First-principles data

Calculations on an In atom (with a share of the trapped electrons; neighbours O at 2.04, 2.19, 2.32 and 2.40 Å; nearest metal In at 2.90 Å; 5.04 Å from the defect) at an O vacancy holding one H (charge -1; as H on metal; the missing O was bonded to 3 In; nearest metals In at 2.0 Å, In at 2.2 Å, In at 2.3 Å, Ga at 3.2 Å and Zn at 3.6 Å) in low-density a-InGaZnO4 model with ρ = 4.75 g·cm⁻³ with HSE06 ΔSCF on r2SCAN geometries (remark: not checked against measurements; a learned potential made the glass; it may ionize in a larger cell; metals trap two of the electrons, and in HSE06 such forms are almost never as stable as charge +1; without the cell's charged background, about 0.2 eV higher per unit of positive charge) yield an In 3d core-level binding energy shift relative to the In average in the defect-free film of -1.21 eV.